{"compound": "B3 ZnO", "system": "-0.75% biaxial strain in the (001) plane", "method": "DFT (PBEsol)", "crystal density [g/cm3]": 5.726, "average nearest-neighbour interatomic distance [Å]": 1.972, "minimum first-shell coordination distance d_min of O [Å]": 1.972, "longest O bond length in the first coordination shell [Å]": 1.972, "strain perpendicular to the (001) plane [%]": 1.153, "lab value": "unstrained ZnO (hexagonal, P63mc): density 5606 kg/m³ (293 K)"}